Simulation summary

ordered Sc₀.₁₂₅Al₀.₈₇₅N (space group Cm), potassium interstitial, an ordered alloy / HSE06 (remark: this charge state isn't settled) / r_min(K–N), charge state q = +1: 2.20 Å / r_min(K–N), charge state q = -1: 2.33 Å